tetragonal AlPt3 (space group #127), Sc dopant on an Al site, 1 in every 8 substituted
functional: vdW-DF-cx
density of states within about 0.4 eV of the Fermi level: 0.581 states/eV per atom

monoclinic BaCd2Cs2Se4 (space group #12), Sb dopant on a Se site (3-fold site), 1 in every 12 substituted
functional: AM05
remark: doubtful: it includes the strain energy of another functional's geometry
substitution energy: 2.31 eV